DFT results

When an O atom (neighbours Zn at 2.00 Å (which has 5 O), In at 2.04 Å (5 O), In at 2.05 Å (5 O)) in a-InGaZnO4 (low density, 5.24 g/cc) (no defects, quench #2, broadening = 1 eV, energy calibrated to expt. ZnO peak) is calculated with r²SCAN with a full core hole (remark: not checked against measurements; a learned potential made the glass), the O K-edge XANES peak height (absolute cross section, peak 1 of 3) is 0.86 Mb, the oxygen K-edge photoabsorption cross section at peak 2 of 3 is 0.71 Mb and the maximum cross-section of the 3rd of 3 peaks in the O K-edge absorption spectrum is 0.53 Mb.